According to r²SCAN, RbNiMn3O8 in C2/m has a maximum local spin moment of 2.990 μB.
According to PBE+U, FeWO3F2 in Cmcm has a formation enthalpy of -2.34 eV/atom.